DFT results

formula	case	functional	remark	Bader charge of one N atom 2.2 Å from the defect center [e]	Bader charge of one Al atom 2.2 Å from the defect center [e]	Bader charge of one Al atom 2.3 Å from the defect center [e]	Bader charge of one N atom 2.4 Å from the defect center [e]	Bader charge of one Al atom 2.6 Å from the defect center [e]	Bader charge of one Al atom 2.7 Å from the defect center [e]
AlN	P_N, q = +4	r2SCAN meta-GGA	metastable, as the same atoms form a lower defect	-2.21	2.35	2.33	-2.18	2.40	2.33